DFT results

According to GGA-PBEsol, ZrSiC₂ [R3m, rhombohedral] (+1.6% uniaxial strain along [0001], other dimensions held) has a direction-averaged hole mass mh (harmonic mean) of 0.779 m₀, a strain energy Es of 3.641 meV/atom and a uniaxial stress (tension positive) of 5.589 GPa.

At the r²SCAN level, HgBe₂S₃ [P6₃mc, hexagonal] shows a direction-averaged hole mass mh (harmonic mean) of 0.636 m₀.

At the GGA-PBE level, GaAl₂BN₄ [Fmm2, orthorhombic] (remark: doubtful) shows a direction-averaged hole mass mh (harmonic mean) of 0.573 m₀.

At the revPBE level, lanthanum lutetium oxide (LaLuO₃) [P3m1, trigonal] shows a direction-averaged hole mass mh (harmonic mean) of 1.204 m₀.

At the GGA-PBEsol level, a sheet of InSbSe2Te shows a direction-averaged hole mass mh (harmonic mean) of 0.334 m₀.

At the GGA-PBEsol level, 6H-carborundum [P6₃mc, hexagonal] (+2.4% biaxial strain in the (11-20) plane) shows a direction-averaged hole mass mh (harmonic mean) of 0.632 m₀, a strain energy Es of 19.74 meV/atom and a half-trace of the in-plane stress tensor (compression negative) of 12.32 GPa. As measured, unstrained SiC (6H, P63mc) has a hole mass of 1 m_e.

At the PBE+D3 level, BaO₆BrCl [Cc, monoclinic] (remark: doubtful) shows a direction-averaged hole mass mh (harmonic mean) of 4.978 m₀.

At the r²SCAN level, PbHfO3 [Amm2] (-1.2% biaxial strain in the (100) plane) shows a direction-averaged hole mass mh (harmonic mean) of 0.589 m₀, a strain energy Es of 4.285 meV/atom and a half-trace of the in-plane stress tensor (compression negative) of -3.948 GPa.